the gas-phase abstraction GeH4 + OH → GeH3 + H2O | PBE0-D3(BJ)//ωB97X-D3(BJ) | enthalpy of reaction at 298 K: -133.4 kJ mol⁻¹
gas-phase reaction Al(CH3)3 + SiF(OSiH3)3 → Al(CH3)2F + Si(CH3)(OSiH3)3, second reactant: a molecular model of a fluoride; surface modeled: silica | PBE0-D3(BJ)//ωB97X-D3(BJ) (remark: not checked against measurements) | enthalpy of reaction at 298 K: -55.1 kJ mol⁻¹
gas-phase reaction Hf(OMe)4 + H2S → Hf(OMe)3(SH) + MeOH | CCSD(T)//PBE0-D3(BJ) (remark: not checked against measurements) | reaction enthalpy at 298 K: 38.5 kJ mol⁻¹
the gas-phase reaction SeH(OiPr) → SeH2 + Me2CO | r²SCAN-D4//PBE0-D3(BJ) (remark: not checked against measurements) | reaction enthalpy at 298 K: -56.6 kJ mol⁻¹
gas-phase formation of NbClF4 and HF from NbF5 and HCl by protonolysis | PW6B95-D3(BJ)//ωB97X-D3(BJ) (remark: the same calculation in ωB97M-V missed its lab check on transition metals' reaction enthalpies) | enthalpy of reaction at 298 K: 26.0 kJ mol⁻¹
gas-phase reaction MoH2Cp2 → MoH2Cp + Cp | rev-vdW-DF2//PBE0-D3(BJ) (remark: not checked against measurements; a ground state's spin is unsure) | reaction enthalpy at 298 K: 517.2 kJ mol⁻¹
gas-phase reaction HfF4 + NH3 → HfF3(NH2) + HF | ωB97M(2)//PBE0-D3(BJ) (remark: not checked against measurements) | reaction enthalpy at 298 K: 104.1 kJ mol⁻¹
gas-phase reaction CH3CH2CH2CH3 → 2 C2H5 | rev-vdW-DF2//PBE0-D3(BJ) | reaction enthalpy at 298 K: 355.3 kJ mol⁻¹